Computed values

crystal; system; theory; mean number of bonds to the surface [per molecule]; mean bond length from the molecule's O to the surface's Al [Å]
(111) face of bare aluminum; ordered monolayer of C6H6O (R-OH → RO* + ½ H2, R = phenyl), surface density 4.84 molecules per nm², 2 in each cell; rev-vdW-DF2; 1.5; 1.87